PET-OMat-S (machine-learned potential) run on SrCuSF (space group P4/nmm), P at the S position (P(S)), 1 in 8 finished: substitution energy E_sub = 1.24 eV
PET-MAD-S 1.6 (machine-learned potential) run on GaIn₅P₃Sb₃ (space group Pmm2) finished: V/N = 29.1 A^3/atom
HSEsol run on YZn2Ge2 (space group Cmcm), (001) surface, 7.9 Å film (remark: doubtful: it includes the strain energy of another functional's geometry) finished: E_surf = 1.19 J m⁻²
rigid-ion Morse (force field) run on gadolinium pyrogermanate (Gd₂Ge₂O₇) (space group C2/m) finished: lowest q = 0 optical phonon frequency ν_opt (minus sign if imaginary) = 98.91 cm-1
r2SCAN+D3(BJ) run on ordered Nb₂Se₀.₇₅S₀.₂₅ (space group I4mm) finished: DOS within ~0.4 eV of EF = 0.559 states/eV per atom, mixing energy relative to Nb₂Se and Nb₂S in the P4/nmm structure = 3.786 meV per atom
r2SCAN-L run on ordered Ba₀.₅Sr₀.₅F (space group R-3m), (11-20) facet, 11.0 Å film finished: vacuum work function = 2.16 eV
OFR2 run on Hf₂CoAl₈ (space group P4/mmm) finished: DOS within ~0.4 eV of EF = 0.364 states/eV per atom
r2SCAN run on K₂CdSnS₄ (space group I-4), (100) facet, 18.1 Å film finished: CBM depth below vacuum = 3.81 eV
r2SCAN run on Ru₄Pt₃ (space group I4/mmm), neutral antisite Ru on the Pt sublattice (Ru(Pt)) (next to 8 Pt and 4 Ru), 35-atom cell finished: mean radial displacement of the defect's first coordination shell (positive outward) = -0.035 Å, maximum host-atom displacement Δr_max = 0.057 Å
r2SCAN+D4 run on CuZn₂P₂O₈ (space group P-1), neutral O vacancy (V(O)) (site 3 of 4), 26-atom cell finished: net spin magnetization integrated over the cell = 2 Bohr magnetons, highest spin moment of any atom = 0.696 Bohr magnetons
HLE17 run on potassium hexachloromanganate(IV) (K₂MnCl₆) (space group Fm-3m) finished: highest spin moment of any atom = 3.418 Bohr magnetons
PET-OMat-S (machine-learned potential) run on VWRh₆ (space group P-6m2), Ti at the vanadium position (Ti(V)), 1 in 6 finished: substitution energy E_sub = -1.01 eV
HISS run on PdAuAgSn₂ (space group P3m1) finished: V/N = 20.5 A^3/atom
PBEsol run on Sc₆SeS₅ (space group C2/m) finished: bulk modulus B0 = 105 GPa
PBEsol run on silver gallium telluride (AgGaTe₂) (space group Pmn2₁) finished: DOS within ~0.4 eV of EF = 0.139 states/eV per atom
rev-vdW-DF2 run on ordered Ga₀.₂Al₀.₈N (space group I-4), (100) facet, 10.4 Å film finished: CBM depth below vacuum = 5.19 eV
HSE06 run on NiAgCu₂Al₆ (space group Cm), (010) facet, 8.2 Å film (remark: doubtful: it includes the strain energy of another functional's geometry) finished: E_surf = 1.14 J m⁻²
r2SCAN run on Na₂CaZn₂O₄ (space group C2/m), Au at the Zn position (Au(Zn)), 1 in 6 finished: net spin magnetization integrated over the cell = 1 Bohr magnetons, highest spin moment of any atom = 0.218 Bohr magnetons
LDA run on Pt₃Se₄Te₂, neutral Se vacancy (V(Se)) (site 1 of 4) in a sheet, 27-atom cell, from the pure elements (remark: doubtful: it includes the strain energy of another functional's geometry) finished: energy of formation = 2.12 eV
HISS run on AlSnS₂ (space group R-3m) finished: DOS within ~0.2 eV of EF = 0.142 states/eV per atom
SevenNet-l3i5 (machine-learned potential) run on RhIrB₂O₆ (space group R-3), Pb at the Ir position (Pb(Ir)), 1 in 4 finished: substitution energy E_sub = -1.30 eV
HSE06+D3(BJ) run on ordered Hf₀.₇₅Zr₀.₂₅S₁.₅Se₀.₅ (space group Pm), neutral Hf vacancy (V(Hf)) (site 3 of 3), 24-atom cell finished: calculated largest gap near EF = 1.632 eV, calculated occupied-unoccupied gap = 1.632 eV
r2SCAN run on SrLaNiO₄ (space group I4mm), (100) facet, 9.5 Å film finished: mean nearest-neighbor separation = 2.091 Å, film thickness measured between the outermost atomic centers = 8.012 Å, shortest interatomic distance = 1.841 Å
r2SCAN run on BNbO₄ (space group F-43m), (110) facet, 13.4 Å film finished: ionization energy = 6.71 eV
PBEsol run on gallium antimonide-I, Rh at the Ga position (Rh(Ga)), 1 in 16 (remark: doubtful) finished: substitution energy E_sub = 1.19 eV
r2SCAN run on La₄CoBi₂ (space group Cmmm) finished: DOS within ~0.4 eV of EF = 0.637 states/eV per atom, arithmetic mean of the Voigt and Reuss shear moduli = 16.77 GPa, E_VRH = 44.80 GPa, Poisson's ratio (Voigt–Reuss–Hill average) = 0.336, longitudinal wave velocity of the polycrystalline aggregate = 2.925 km s⁻¹, vt (polycrystal) = 1.455 km s⁻¹
PBEsol run on Ti₃VC₂Sb₂ (space group P3m1), (11-20) facet, 4.8 Å film finished: DOS within ~0.2 eV of EF = 0.623 states/eV per atom
rev-vdW-DF2 run on HfPtSi (space group P2₁/m), (010) facet, 7.8 Å film finished: vacuum work function = 4.77 eV
HSE06 run on TaPt5 (space group Cmmm), (100) surface, 9.8 Å film (remark: doubtful: it includes the strain energy of another functional's geometry) finished: E_surf = 2.39 J m⁻²
HSE06 run on PdCu₅Zn₆ (space group Cmmm) finished: DOS within ~0.4 eV of EF = 0.223 states/eV per atom
OFR2 run on MnFe₆Pt₃Ni₄ (space group P4mm) finished: DOS within ~0.4 eV of EF = 0.736 states/eV per atom, spin polarization near the Fermi level = -44.95 %, highest spin moment of any atom = 3.469 Bohr magnetons
r2SCAN run on Pd3Bi (space group Pmma), P substituting for Bi (site 2 of 2), 1 in 8 finished: cell parameter a = 9.320 Å, lattice constant b = 5.741 Å, cell parameter along the c axis = 5.097 Å, average distance from the impurity site to the 12 nearest atoms = 2.886 Å, volumetric strain based on volume per atom = -1.277 %